{"formula": "Pb4BeS4Te", "sg": "I4/m", "xc": "DFT (PBEsol)", "volume [Å³/atom]": 24.2}
{"formula": "Ni6BBi2", "sg": "Fm-3m", "case": "-0.5% uniaxial strain along [110]", "xc": "PET-OMAD-S (machine-learned potential)", "volume [Å³/atom]": 12.8}
{"formula": "Zr4CuNi", "sg": "I422", "xc": "DFT (PBEsol)", "volume [Å³/atom]": 18.0}
{"formula": "ordered Rb0.8Na0.2H", "sg": "R-3m", "xc": "HSE06 hybrid DFT", "volume [Å³/atom]": 24.4}
{"formula": "Fe2Co7Pt3", "sg": "Cm", "xc": "SevenNet-0 (machine-learned potential)", "volume [Å³/atom]": 12.3}
{"formula": "SnGeSi4N8", "sg": "Pm", "case": "-1% uniaxial strain along [100]", "xc": "PET-MAD-S 1.6+D3(BJ) (machine-learned potential)", "volume [Å³/atom]": 11.4}
{"formula": "CrRh2", "sg": "Pnma", "xc": "DFT (PBEsol)", "volume [Å³/atom]": 12.7}
{"formula": "ordered MgS0.25Te0.75", "sg": "R3m", "xc": "r2SCAN meta-GGA", "volume [Å³/atom]": 30.7}